crystal	space group	method	volume [Å³/atom]
cadmium mercury zinc sulfide (Cd2HgZn2S5)	Cm	Stillinger-Weber (force field)	22.8
tantalum gallium aluminum carbide (Ta4GaAlC2)	P-6m2	r2SCAN+D3(BJ)-ATM	14.1
WMoS3Se	Pmn21	r2SCAN+D3(BJ)	18.6
Mg2Cu4SiGeS6Se2	Cm	HSE06	19.9
intermetallic FePt3Ni4	Immm	PBEsol	12.4
strontium copper indium selenide (SrCuInSe3)	P21/m	HSE06	24.6
Mg3Zn4CdS2Se2Te4	P1	PBEsol	26.3
La8Si7Ge	Cm	PET-MAD-S 1.6 (machine-learned potential)	25.7
Sr2Ag	C2/m	r²SCAN	39.9
intermetallic Rh3Zn2Al	Cmmm	PET-OMAD-S (machine-learned potential)	13.1
Rb2Cd2SSe2	C2/m	r2SCAN+D3(BJ)-ATM	30.9
SnGePbSi5	Cm	r²SCAN	24.2